Mg$_{3}$HgS$_{4}$ (magnesium mercury sulfide) (P$\bar{4}$3m); DFT-HSE06; calculated minimum direct band gap 2.98 eV; calculated band gap in the presence of spin-orbit coupling 2.94 eV
MgCdTe2 (P-3m1); DFT-HSE06; calculated minimum direct band gap 2.00 eV; calculated band gap in the presence of spin-orbit coupling 0.34 eV